DFT results

r²SCAN run on a-InGaZnO4, 11 O atoms (those within 4 Å of the defect) at interstitial H (charge -1; as H on metal; nearest metals Zn at 1.7 Å, Zn at 1.7 Å, Zn at 2.6 Å, Zn at 2.8 Å and Zn at 3.3 Å) (remark: not checked against measurements; a learned potential made the glass; usually not the lowest form at this charge; includes a lasting rearrangement of the glass; without the cell's charged background, about 0.2 eV higher per unit of positive charge) finished: average initial-state O 1s core-level binding energy shift relative to the same atoms in the defect-free structure = 0.01 eV